Crystal & Symmetry & Case & Method & Remark & Result & lab value \\
\hline
Cd3WN4 & I-42m & - & r²SCAN & - & ρ 7.771 g cm⁻³; mean nearest-neighbor separation 2.023 Å; lattice parameter along the a axis 5.016 Å; lattice parameter c 9.803 Å; mean bond length between the Cd site and its 4 nearest neighbours 2.263 Å & - \\
Sc2SnSeS3 & Cm & - & r²SCAN & - & ρ 3.700 g cm⁻³; mean nearest-neighbor separation 2.596 Å; lattice parameter along the a axis 15.25 Å; cell length b 3.820 Å; lattice parameter c 6.534 Å; cell angle beta (conventional cell) 115.2 deg & - \\
Cs4H4TeS3 & Cm & - & GGA-PBEsol & - & ρ 3.821 g cm⁻³; mean nearest-neighbor separation 2.048 Å; lattice parameter along the a axis 14.58 Å; cell length b 5.448 Å; lattice parameter c 10.32 Å; cell angle beta (conventional cell) 126.4 deg & - \\
CdI4Ta & C2/m & - & r2SCAN+D3(BJ) & doubtful: the cells may be in different spin or electronic states, so their differences needn't come from the stated change & ρ 6.537 g cm⁻³; mean nearest-neighbor separation 2.837 Å; mean bond length between the Ta site and its 6 nearest neighbours 2.814 Å & - \\
La3OSn & Pm-3m & -1.6% biaxial strain in the (001) plane & r²SCAN & - & ρ 7.215 g cm⁻³; mean nearest-neighbor separation 2.710 Å; shortest La–X distance (X in the first shell) 2.490 Å; longest La–neighbour distance in the first coordination sphere 2.559 Å; (001) out-of-plane strain 1.133 % & - \\
CsLaSTe & R3m & - & r²SCAN & - & ρ 4.722 g cm⁻³; mean nearest-neighbor separation 3.198 Å; lattice parameter along the a axis 4.527 Å; lattice parameter c 25.65 Å; mean bond length between the Cs site and its 6 nearest neighbours 3.712 Å & - \\
InGa3P2Sb2 & R3m & - & r²SCAN & - & ρ 5.057 g cm⁻³; mean nearest-neighbor separation 2.490 Å; lattice parameter along the a axis 4.164 Å; lattice parameter c 41.30 Å; mean bond length between the P site and its 4 nearest neighbours 2.463 Å & - \\
BaO3PbPt & C2/m & - & r²SCAN & - & ρ 9.591 g cm⁻³; mean nearest-neighbor separation 2.197 Å; lattice parameter along the a axis 13.98 Å; cell length b 4.005 Å; lattice parameter c 7.573 Å; cell angle beta (conventional cell) 106.4 deg & - \\
Ti2PdB2 & Cmmm & - & r²SCAN & - & ρ 6.569 g cm⁻³; mean nearest-neighbor separation 2.114 Å; lattice parameter along the a axis 3.026 Å; cell length b 11.27 Å; lattice parameter c 3.319 Å; mean bond length between the Pd site and its 2 nearest neighbours 2.358 Å & - \\
RuCuAl2 & P63mc & - & r²SCAN & - & ρ 6.331 g cm⁻³; mean nearest-neighbor separation 2.488 Å; lattice parameter along the a axis 4.149 Å; lattice parameter c 7.692 Å; mean bond length between the Ru site and its 11 nearest neighbours 2.614 Å & - \\
Cr3Si-type AlMo3 & - & - & r²SCAN & - & ρ 8.624 g cm⁻³; mean nearest-neighbor separation 2.548 Å; lattice parameter along the a axis 4.949 Å; average distance from Al to its 12 nearest neighbors 2.767 Å & density 8.619 g/cm³ (X-ray), a = 4.95 Å (A15) \\
MgP4Si2Zn & I-4 & - & r²SCAN & - & ρ 2.813 g cm⁻³; mean nearest-neighbor separation 2.302 Å; lattice parameter along the a axis 5.526 Å; lattice parameter c 10.43 Å; mean bond length between the Mg site and its 4 nearest neighbours 2.498 Å & - \\